Calculated properties

We ran DFT-r2SCAN on Y substituting for U in LiUN2 [I41/amd] (12.5% Y) and found that its density of states within about 0.4 eV of the Fermi energy is 0.244 states/eV per atom, its spin polarisation near the Fermi level is 92.40 %, its cell spin magnetic moment is 5 μ_B and its highest spin moment of any atom is 0.760 μ_B.

We ran MS-B86bl on OsRuFe2P4 [Pm] and found that its density of states within about 0.4 eV of the Fermi energy is 0.333 states/eV per atom, its spin polarisation near the Fermi level is -22.62 %, its highest spin moment of any atom is 0.355 μ_B and its ΔH$_{mix}$ relative to RuFeP$_2$ (Pmc21) and OsFeP$_2$ (Pmc21) is -1.355 meV atom⁻¹.

We ran DFT-PBEsol on a neutral S vacancy in Cd3S2Se [Immm] (30-atom cell) and found that its density of states within about 0.4 eV of the Fermi energy is 0.127 states/eV per atom.

We ran DFT-r2SCAN on Zr$_8$Cr$_3$Pt [No. 21] and found that its density of states within about 0.4 eV of the Fermi energy is 1.236 states/eV per atom, its spin polarisation near the Fermi level is -4.82 % and its highest spin moment of any atom is 2.593 μ_B.

When Se substituting for Te in Hf2Te3 [R-3] (1 in 18) is calculated with DFT-PBEsol, the density of states within about 0.4 eV of the Fermi energy is 0.462 states/eV per atom.

When MgScNi$_4$ [No. 216] is calculated with optB86b-vdW, the density of states within about 0.4 eV of the Fermi energy is 0.826 states/eV per atom.

We ran rev-vdW-DF2 on Sn$_5$Se$_6$ [No. 12] and found that its density of states within about 0.4 eV of the Fermi energy is 0.458 states/eV per atom, its polycrystalline shear modulus in the Voigt-Reuss-Hill approximation is 17.96 GPa, its polycrystalline Young's modulus (Hill) is 46.06 GPa and its Poisson's ratio ν$_H$ in the Hill approximation is 0.282.

We ran DFT (LDA) on La$_2$Y$_2$Zn$_3$Ga [No. 160] and found that its density of states within about 0.4 eV of the Fermi energy is 0.912 states/eV per atom.

We ran rev-vdW-DF2 on a neutral W-on-Se antisite defect (W$_{Se}$) (site 3 of 3) in W$_3$VS$_5$Se$_3$ [No. 6] (calculated in a cell of 24 atoms) and found that its density of states within about 0.4 eV of the Fermi energy is 0.095 states/eV per atom.

We ran DFT-PBEsol on a Na atom occupying a Mg lattice site (Na$_{Mg}$) (6-fold site) in majindeite (Mg$_2$Mo$_3$O$_8$) (1 out of 4) (remark: doubtful: this method may have relaxed the cell to another structure than the given one) and found that its density of states within about 0.4 eV of the Fermi energy is 0.315 states/eV per atom.

When Sr$_3$Sn$_4$Sb [No. 140] is calculated with optB88-vdW, the density of states within about 0.4 eV of the Fermi energy is 0.485 states/eV per atom.

When W substituting for Nb in TaNbMo6 [P4/mmm] (1 in 4) is calculated with DFT-PBEsol, the density of states within about 0.4 eV of the Fermi energy is 0.498 states/eV per atom.

We ran DFT-r2SCAN on HfFe4Pt [F-43m] and found that its density of states within about 0.4 eV of the Fermi energy is 0.696 states/eV per atom, its spin polarisation near the Fermi level is -51.74 % and its highest spin moment of any atom is 2.634 μ_B.

We ran HSE12s on a neutral Rh vacancy (V$_{Rh}$) (site 2 of 3) in Rh$_5$Pt$_2$ [No. 139] (calculated in a cell of 35 atoms) and found that its density of states within about 0.4 eV of the Fermi energy is 0.917 states/eV per atom.

We ran DFT-r2SCAN on a P atom occupying a S lattice site (P$_{S}$) (site 1 of 2) in Y$_4$CS$_3$ [No. 139] (1 out of 12) and found that its density of states within about 0.4 eV of the Fermi energy is 0.271 states/eV per atom.

When a neutral Zr-on-Ti antisite defect (Zr$_{Ti}$) (site 2 of 2) in Ti$_2$Zr$_2$MoC$_5$ [No. 160] (calculated in a cell of 40 atoms) is calculated with HSEsol, the density of states within about 0.4 eV of the Fermi energy is 0.171 states/eV per atom.

When LaTiO3 [P-1] is calculated with DFT-PBEsol (remark: doubtful: the average over energy may be far from the value at the Fermi level itself, and can even change the other way), the density of states within about 0.4 eV of the Fermi energy is 0.308 states/eV per atom.

We ran DFT-r2SCAN on a neutral Pd-on-Te antisite (3-fold site) in Pd2Te3 [R-3m] (35-atom cell) and found that its density of states within about 0.4 eV of the Fermi energy is 0.522 states/eV per atom.

When a neutral Ca-on-Au antisite defect (Ca$_{Au}$) in CaAu$_2$Ge$_2$ [No. 139] (calculated in a cell of 25 atoms) is calculated with DFT-PBEsol, the density of states within about 0.4 eV of the Fermi energy is 0.302 states/eV per atom.

When TiSe$_2$ [No. 194] is calculated with LDA+SOC, the density of states within about 0.4 eV of the Fermi energy is 0.515 states/eV per atom.

We ran DFT-HSE06 on CoPdPt3Ni4 [Fmm2] and found that its density of states within about 0.4 eV of the Fermi energy is 0.384 states/eV per atom, its spin polarisation near the Fermi level is -28.93 % and its highest spin moment of any atom is 2.372 μ_B.

We ran r2SCAN+D3(BJ) on Sb$_3$SeS$_2$ [No. 1] (remark: doubtful) and found that its density of states within about 0.4 eV of the Fermi energy is 0.120 states/eV per atom.

We ran rMS-RPBEl on a Co atom occupying a Fe lattice site (Co$_{Fe}$) (next to 4 Al, 6 Fe and 4 Si) in Fe$_3$AlSi$_2$ [No. 123] (1 out of 12) and found that its density of states within about 0.4 eV of the Fermi energy is 0.380 states/eV per atom.

We ran DFT-r2SCAN on a Ta atom occupying a Nb lattice site (Ta$_{Nb}$) in Nb$_2$VMo$_5$ [No. 139] (dopant: Ta, 12.5%) and found that its density of states within about 0.4 eV of the Fermi energy is 0.600 states/eV per atom.